Computed values

orthorhombic La2Mn2Rh3B4 in Fmmm | BEEF-vdW (remark: doubtful: it includes the strain energy of another functional's geometry) | E_mix (ref. La2Mn5B4 and La2Rh5B4, both Fmmm): -27.01 meV/atom